First-principles data

1. ZnMg2O3 (space group No. 156), +0.8% biaxial strain in the (0001) plane: rigid-ion Morse (force field) volume 12 Å³/atom